Calculated properties

The (11-20) surface of HfZrSbAs in P-3m1 (3.9 Å film) was studied in r²SCAN, where its nearest-neighbor distance averaged over all atoms equals 2.681 Å, its distance between the top and bottom atomic planes of the slab equals 3.193 Å and its shortest interatomic contact equals 2.619 Å.
Within r²SCAN, the (0001) surface of ScZr3In3 in P63/m (4.9 Å film) is found to have a nearest-neighbor distance averaged over all atoms of 3.046 Å, a distance between the top and bottom atomic planes of the slab of 2.692 Å and a shortest interatomic contact of 3.002 Å.
A slab model of the (110) surface of Ag$_{2}$Ta$_{3}$ (thickness of about 7 Å, with substitution of the outermost Ag by Cd) was studied in GGA-PBEsol, where its nearest-neighbor distance averaged over all atoms equals 2.740 Å, its geometric thickness (center to center of the outermost atoms) equals 5.376 Å and its distance from a substituted site to the nearest host atom in the film equals 2.932 Å.
C$_{2}$NiSc(100) surface in No. 129 (10.0 Å thin film) was studied in r²SCAN, where its nearest-neighbor distance averaged over all atoms equals 1.739 Å, its distance between the top and bottom atomic planes of the slab equals 8.404 Å and its shortest interatomic contact equals 1.310 Å.
Within r²SCAN, the (010) surface of Ti2Ni2GeSi in Pmc21 (14.0 Å film) is found to have a nearest-neighbor distance averaged over all atoms of 2.398 Å, a distance between the top and bottom atomic planes of the slab of 12.74 Å and a shortest interatomic contact of 2.253 Å.
Within r²SCAN, the (010) surface of TiTaMo4 in Cmmm (19.1 Å film) is found to have a nearest-neighbor distance averaged over all atoms of 2.687 Å, a distance between the top and bottom atomic planes of the slab of 17.33 Å and a shortest interatomic contact of 2.646 Å.
The (001) surface of Co2Pt3Ni4 in C2/m (11.1 Å film) was studied in r²SCAN, where its nearest-neighbor distance averaged over all atoms equals 2.501 Å, its distance between the top and bottom atomic planes of the slab equals 9.399 Å and its shortest interatomic contact equals 2.457 Å.
A sheet of VS2 in Cmce (4 layers) was studied in rev-vdW-DF2, where its nearest-neighbor distance averaged over all atoms equals 2.348 Å, its geometric thickness (center to center of the outermost atoms) equals 20.72 Å and its mean spacing of neighbouring layers equals 5.913 Å.